compound	symmetry	case	method	result
GeSeTe	Immm	at a pressure of 3 GPa	rVV10	density of states within about 0.2 eV of the Fermi energy 0.395 states/eV per atom
AlMnRuZr	F-43m	under uniaxial strain of -0.8% in the [001] direction	DFT-r2SCAN	density of states within about 0.2 eV of the Fermi energy 0.801 states/eV per atom; average v_F 2.750 10⁵ m/s; spin polarisation near the Fermi level -35.52 %; largest local magnetic moment (spin contribution) 3.374 Bohr magnetons